Calculated properties

Q: What does DFT (PBEsol) give for a (10-10)-oriented surface of hexagonal AgF (P6_3/mmc) (slab thickness = 5.3 Å)?
A: The workfunction is 5.72 eV.

Q: What does PET-MAD-S 1.6 (machine-learned potential) give for orthorhombic CdPbAsSb (I2_12_12_1)?
A: The Θ_D (elastic) is 162.3 K.

Task: estimate the PET-OMat-S (machine-learned potential) result for Si substituting for Ga (next to 4 Cu, 4 Ga and 2 Pd) in Pd2Cu3Ga8 (Cmmm) (1 in 16).
Answer: substitution energy E_sub 0.33 eV

Task: estimate the r2SCAN meta-GGA result for cubic La3AlO (Pm-3m).
Answer: incompressibility 71 GPa